{"compound": "tetragonal ordered Zr0.5Ti0.5O2", "space_group": "I-4m2", "system": "(100) face, 5.9-Å-thick slab", "method": "HSE06", "E_vac − E_CBM [eV]": 3.59}
{"compound": "MgZnSe2", "space_group": "P63mc", "system": "(10-10) surface, 10.8 Å film", "method": "AM05", "E_vac − E_CBM [eV]": 3.93}
{"compound": "fluorite-type SrCl2", "system": "(110) face, 7.3-Å-thick slab", "method": "r²SCAN", "E_vac − E_CBM [eV]": 1.16}
{"compound": "monoclinic ordered Mg0.5Zn0.5I2", "space_group": "P2/m", "system": "nanosheet, 1L", "method": "HSE06@PBE", "E_vac − E_CBM [eV]": 3.82}
{"compound": "monoclinic NaLi2Sc3N3Cl3", "space_group": "Cm", "system": "(010) face, 10.0-Å-thick slab", "method": "HSEsol", "E_vac − E_CBM [eV]": 1.77}
{"compound": "orthorhombic CuBiTeSe", "space_group": "Pmc21", "system": "(010) face, 13.1-Å-thick slab", "method": "PBE+D3", "E_vac − E_CBM [eV]": 4.54}
{"compound": "wurtzite GaP", "space_group": "P63mc", "system": "(10-10) face, 16.6-Å-thick slab", "method": "HSE06@PBE", "E_vac − E_CBM [eV]": 3.54, "experiment": "GaP (zincblende, F-43m): electron affinity = 3.8 eV (298 K)"}
{"compound": "AlB2P3", "space_group": "P3m1", "system": "(11-20) surface, 8.5 Å film", "method": "PBE", "E_vac − E_CBM [eV]": 4.70}